Computed values

Compound  Case  Functional  Remark  Isotropic Si-29 hyperfine coupling constant of the atom with the largest spin density, charge state 0 [MHz]
H interstitial near the Si3N4–Si(111) interface  4.1 Å from interface 2 into the Si, q = +1: bonded to 2 Si, q = -1: bonded to 1 Si  HSE06  one site in one model; this method missed its lab check  -109.9